Simulation summary

L12 Pt3Ti in Pm-3m, Si_Pt, 1 out of 24 / OFR2 (remark: doubtful: it includes the strain energy of another functional's geometry) / substitution energy E_sub 1.67 eV
Fe3SrBa2O9 in P-3m1 / LDA / N(E) within ~0.4 eV of E_F 0.271 states/eV per atom / spin polarization P close to the Fermi level -27.15 % / largest atomic spin magnetic moment 2.804 μB
Zn4Mg4Te3Se5 in P1 / PBEsol / enthalpy of formation -0.79 eV/atom
Bi2In6Au (1 1 0) surface in P2/m, 7.6 Å thick film / LDA / computed energy gap 0.00 eV
RhCo in P-3m1, (10-10) surface, 4.5 Å film / HSE06 / computed energy gap 0.00 eV
Al4AgPt3Sr2 in P-4m2, Ca_Sr, 1 out of 8 / r2SCAN / N(E) within ~0.4 eV of E_F 0.501 states/eV per atom
Pb2K2O3 in I213, Sn_Pb, 1 out of 8 / r2SCAN / substitution energy E_sub -0.61 eV
gamma-MoC in P-6m2, Pt substituting for Mo, 1 in 18 / HSE06 / N(E) within ~0.4 eV of E_F 0.189 states/eV per atom
Zn4PtLa5 (1 1 0) surface in P4/mmm, 10.5 Å thick film / optB88-vdW (remark: doubtful: it includes the strain energy of another functional's geometry) / surface energy 0.92 J/m²
MgZnTe2 in Pna21, (010) surface, 4.4 Å film / r2SCAN / E_vac − E_VBM 6.10 eV
PtVNb14 in P4/mmm, Vac_Nb^0 (site 4 of 5), 32-atom supercell / HSE06 / N(E) within ~0.4 eV of E_F 0.824 states/eV per atom
Y8CTe3S3 in R-3m, P_S, 1 out of 6 / MACE-MPA-0 (machine-learned potential) / substitution energy E_sub 0.55 eV
Ti5TaAl6 in Cmmm / mBEEF / N(E) within ~0.4 eV of E_F 0.703 states/eV per atom
AlGa2In3P6 in Pm, V_Ga^0 (site 2 of 2), 24-atom simulation cell, with respect to the elemental phases / LDA (remark: doubtful: it includes the strain energy of another functional's geometry) / E_f 4.57 eV
Ag2V3SbS6 in P-62m, Sb_Ag^0, 36-atom supercell / PBEsol / N(E) within ~0.4 eV of E_F 0.373 states/eV per atom
SnSr2Ba2S5 in Cm / vdW-DF2 / cell volume per atom 31.8 A^3/atom